Calculated properties

Task: estimate the r2SCAN meta-GGA result for C15 MgZn2.
Answer: total magnetic moment per atom 0.0 Bohr magnetons per atom